| crystal | system | theory | remark | nuclear quadrupole coupling constant C_Q of ⁷¹Ga [MHz] |
|---|---|---|---|---|
| low-density a-InGaZnO₄ model with ρ = 4.75 g·cm⁻³ | Ga atom (bonded to 4 O; 2.84 Å from the defect) at interstitial H (charge -1; as H on metal; nearest metals In at 1.7 Å, Ga at 2.8 Å, Ga at 3.5 Å and Zn at 3.7 Å) | LAK on r2SCAN geometries | such values missed their lab check; a learned potential made the glass; usually not the lowest form at this charge; the sign means little, as η is near 1 | 22.6 |